Computed values

Task: estimate the DFT-r2SCAN result for Ru at the Σ3 (111)[1-10] symmetric tilt grain boundary of bcc W (Γ = 1/0.70 atoms/nm²) (remark: not checked against measurements).
Answer: free-surface segregation energy from a substitutional site in bulk W (negative if bound) (solute at its most stable site on either fracture surface) -1.64 eV